Simulation summary

Compound; Space group; Case; Functional; E_strained − E_unstrained [meV per atom]; Mean in-plane normal stress in the tension-positive convention [GPa]
monoclinic Ta4Nb2N3; Cm; +2% biaxial strain in the (001) plane, other dimensions held; PET-OMat-S (machine-learned potential); 18.77; 10.56
trigonal SiC2; P-3m1; +0.5% biaxial strain in the (0001) plane; GGA-PBEsol; 0.432; 2.706